DFT results

Calculations on an O vacancy near the interface of monoclinic HfO2(001) on amorphous SiO2 (1.9 Å into the amorphous SiO2 from interface 2, at a site bonded to 2 Si) with TASK (remark: one site in one model; a metastable level in HSE06; a nearby site is lower; a lower state of another sort isn't counted; the same calculation in HSE06 missed its lab check) yield a trap level E_t(+2/+1) above E_V of monoclinic HfO₂ of 3.23 eV.